formula & space group & functional & result \\
\hline
Cs$_2$TaClF$_6$ & C2/m & r2SCAN & r2SCAN gap without the coupling 3.66 eV \\
iridium disulfide & P$\bar{1}$ & r2SCAN+rVV10 & interband ε2 (3 eV) 14; interband ε2 (5 eV) 8.6 \\
intermetallic Mn$_3$Fe$_2$ & R$\bar{3}$m & r2SCAN & electrons per atom (filled shells, Mn 3d) 5.7; band centre from the Fermi level (filled shells, Mn 3d) -2.56 eV; electrons per atom (filled shells, Fe 3d) 6.7; band centre from the Fermi level (filled shells, Fe 3d) -2.77 eV \\
scandium palladium arsenide ScPdAs & P2$_1$/m & r2SCAN & nearest neighbours (Pd–As) 2.51 Å; nearest neighbours (Sc–As) 2.74 Å \\
La5Pd2Au5 & C2/m & r2SCAN & states at the Fermi level 0.59 per eV per atom \\
rubidium thallium indium chloride Rb$_3$Tl$_2$InCl$_6$ & C2/m & r2SCAN+rVV10 shifted to the HSE06 gap & onset of direct absorption at 1 per μm 4.17 eV; calculated onset above band gap 0.40 eV; onset of direct absorption at 10 per μm 4.54 eV; direct absorption at 589 nm 0.00 per μm; efficiency of an ideal solar cell 0.5 μm thick by direct absorption 0.0 % \\
platinum pyrophosphate & P2$_1$/c & r2SCAN shifted to the HSE06 gap & onset of direct absorption at 1 per μm 3.71 eV; calculated onset above band gap 0.36 eV; onset of direct absorption at 10 per μm 4.21 eV; direct absorption at 589 nm 0.00 per μm; efficiency of an ideal solar cell 0.5 μm thick by direct absorption 0.6 % \\
CsIBr$_6$ & C2/m & r2SCAN+rVV10 shifted to the HSE06 gap & refractive index at 589 nm (at 29° from a) 2.43; refractive index at 589 nm (along b) 4.04; refractive index at 589 nm (at 45° from c) 5.03 \\
intermetallic Sr$_3$Zn$_4$Ga$_2$ & C2/m & r2SCAN & unscreened plasma energy of free electrons 3.83 eV; least unscreened plasma energy over polarisations 3.15 eV; lowest plasmon 11.07 eV; plasmonic quality −ε1/ε2 at 633 nm 1.3; sunlight absorbed by an opaque piece 34 %; daylight through a 10 nm film 51 % \\
ordered Ag$_2$Te$_{0.5}$Se$_{0.5}$ & C2/c & r2SCAN & states at the Fermi level per eV per atom of its element (Ag 4d) 0.009; states at the Fermi level per eV per atom of its element (Te 5s) 0.002; states at the Fermi level per eV per atom of its element (Te 5p) 0.066; states at the Fermi level per eV per atom of its element (Se 4p) 0.032 \\
potassium neptunium nitride KNpN$_2$ & C2/m & r2SCAN & electrons per atom (filled shells, N 2p) 3.8; band centre from the valence band top (filled shells, N 2p) -2.71 eV \\
La2Rh5Cu2Sb & P4/mbm & r2SCAN & interband ε2 (3 eV) 14; interband ε2 (5 eV) 11 \\